DFT results

We ran PBE on a neutral Se vacancy (site 5 of 5) in Zn6SSe5 (P3m1) (36-atom cell, from the pure elements) (remark: doubtful: it includes the strain energy of another functional's geometry) and found that its ΔEf is 2.88 eV.
We ran LDA on neutral antisite selenium on the tellurium sublattice (Se_Te) in MoSeTe (P6̄m2, #187) (supercell size: 24 atoms, reference: pure elements) and found that its ΔEf is -0.80 eV.
When a neutral selenium vacancy defect (v_Se) in Zn₂SSe (P4̄m2, #115) (in-plane strain: +3% biaxial, plane: (001), cell size: 32 atoms, μi = μi(pure element)) is calculated with PET-OMat-S (machine-learned potential), the ΔEf is 3.54 eV.
We ran PBE on a neutral cadmium vacancy defect (v_Cd) (site 1 of 5) in Cd₅S₃Se₂ (Cm, #8) (supercell size: 30 atoms, reference: pure elements) (remark: doubtful) and found that its ΔEf is 3.78 eV.
We ran PBE on a neutral carbon vacancy defect (v_C) in Ga₂CO (P3m1, #156) (supercell size: 36 atoms, reference: pure elements) and found that its ΔEf is -0.63 eV.
We ran PBEsol on neutral antisite nickel on the platinum sublattice (Ni_Pt) in IrPtNi₂Si₄ (Pm, #6) (supercell size: 32 atoms, reference: pure elements) and found that its ΔEf is 0.39 eV.
When neutral antisite gold on the indium sublattice (Au_In) (4-fold site) in RbAu₄In₆ (P6̄m2, #187) (supercell size: 33 atoms, reference: pure elements) is calculated with optB88-vdW (remark: doubtful: it includes the strain energy of another functional's geometry), the ΔEf is 0.23 eV.
We ran r2SCAN+SOC on a neutral interstitial hydrogen atom (Hᵢ) in WC-type TaC (tantalum-rich, 36 atoms/cell) (remark: doubtful: it includes the strain energy of another functional's geometry) and found that its ΔEf is -0.21 eV.
When a neutral interstitial lithium atom (Liᵢ) in 2H-SiC (P6₃mc, #186) (in-plane strain: +1.5% biaxial, plane: (0001), cell size: 36 atoms, μ_C at the C-rich limit) is calculated with revPBE+D3 (remark: doubtful: it includes the strain energy of another functional's geometry), the ΔEf is 2.83 eV.
We ran PBE on neutral antisite platinum on the silicon sublattice (Pt_Si) in Pt₄SiGe (Cmmm, #65) (supercell size: 24 atoms, reference: pure elements) and found that its ΔEf is 3.07 eV.
We ran SevenNet-0 (machine-learned potential) on neutral antisite indium on the gallium sublattice (In_Ga) in In₂AlGaO₆ (R3, #146) (supercell size: 40 atoms, reference: pure elements) and found that its ΔEf is 0.70 eV.
We ran SCAN on a neutral magnesium vacancy defect (v_Mg) (10-fold site) in Mg₄AlSb (R3̄m, #166) (supercell size: 24 atoms, reference: pure elements) (remark: doubtful: it includes the strain energy of another functional's geometry) and found that its ΔEf is 1.06 eV.
When neutral antisite tin on the magnesium sublattice (Sn_Mg) (site 1 of 7) in Mg₁₄SnSb (Amm2, #38) (supercell size: 32 atoms, reference: pure elements) is calculated with PBEsol (remark: doubtful), the ΔEf is -0.31 eV.
When neutral antisite carbon on the nitrogen sublattice (C_N) in Cs₂FeCdC₆N₆ (Fm3̄m, #225) (supercell size: 32 atoms, reference: pure elements) is calculated with PET-OMat-S (machine-learned potential), the ΔEf is 3.69 eV.
When neutral antisite aluminum on the tungsten sublattice (Al_W) (next to 8 Al and 4 Ni) in W₂NiAl₅ (P4/mmm, #123) (supercell size: 32 atoms, reference: pure elements) is calculated with PBE (remark: doubtful: it includes the strain energy of another functional's geometry), the ΔEf is -0.02 eV.
When a neutral oxygen vacancy defect (v_O) (site 4 of 5) in SiO₂ (C2, #5) (oxygen-rich, 24 atoms/cell) is calculated with SevenNet-l3i5 (machine-learned potential), the ΔEf is 5.75 eV.
We ran MACE-MPA-0 (machine-learned potential) on a neutral oxygen vacancy defect (v_O) in anatase HfO₂ (I4₁/amd, #141) (hafnium-rich, 30 atoms/cell) and found that its ΔEf is 0.30 eV.
When neutral antisite gold on the thorium sublattice (Au_Th) in ThAu₂Al₂ (P4/nmm, #129) (supercell size: 30 atoms, reference: pure elements) is calculated with r2SCAN, the ΔEf is 3.95 eV.
We ran SCAN on a neutral Pt-on-Pd antisite in PtPdSe2S2 (P21/c) (24-atom cell, from the pure elements) (remark: doubtful: it includes the strain energy of another functional's geometry) and found that its ΔEf is -0.05 eV.
When a neutral interstitial oxygen atom (Oᵢ) in SiGe (Pm, #6) (germanium-rich, 32 atoms/cell) is calculated with PBE, the ΔEf is -1.90 eV.
When a neutral nitrogen vacancy defect (v_N) (site 2 of 2) in InGa₃N₄ (P6₃mc, #186) (supercell size: 32 atoms, reference: pure elements) is calculated with MACE-MPA-0 (machine-learned potential), the ΔEf is 2.73 eV.
When a neutral interstitial oxygen atom (Oᵢ) in AlB2-type YB₂ (yttrium-rich, 24 atoms/cell) is calculated with MACE-MPA-0 (machine-learned potential), the ΔEf is -1.91 eV.
We ran PBE on the neutral silicon self-interstitial (Siᵢ) in RuCoNi₂Si₈ (P4/mmm, #123) (supercell size: 24 atoms, reference: pure elements) and found that its ΔEf is 2.17 eV.
When a neutral germanium vacancy defect (v_Ge) (site 4 of 5) in SnSi₄Ge₅ (Cm, #8) (supercell size: 30 atoms, reference: pure elements) is calculated with PW91 (remark: doubtful: it includes the strain energy of another functional's geometry), the ΔEf is 2.34 eV.